| crystal | system | theory | remark | ¹⁷O quadrupole coupling C_Q (eQV_zz/h) [MHz] | quadrupolar asymmetry |
|---|---|---|---|---|---|
| amorphous InGaZnO4 of low density (5.24 g/cm³) | O atom (bonded to 1 In and 2 Ga; 2.84 Å from the defect) at an O vacancy holding one H (charge -1; as H on metal; the missing O was bonded to 2 Ga and 1 Zn; nearest metals Ga at 1.7 Å, Ga at 1.8 Å, Zn at 3.1 Å, Zn at 3.3 Å and In at 3.4 Å) | r²SCAN | such values missed their lab check; a learned potential made the glass; metals trap two of the electrons, and in HSE06 such forms are almost never as stable as charge +1 | 4.39 | 0.57 |